Ti(N(CH3)2)2(C2H5)Cl adsorbed on Al-terminated Al3Ti(110) was studied in rev-vdW-DF2, where its C–C bond length in the adsorbate equals 1.54 Å, its d(Ti–H) in the adsorbate equals 2.10 Å, its maximum Ti-N bond length within the adsorbate equals 2.32 Å, its maximum C-N bond length within the adsorbate equals 1.48 Å and its d(Ti–Cl) in the adsorbate equals 2.44 Å.

Within rev-vdW-DF2, Al(Me-amd)(CH3) adsorbed on Al/Ir-terminated IrAl(110) (Me-amd: N,N'-dimethylacetamidinate) is found to have a C–C bond length in the adsorbate of 1.49 Å.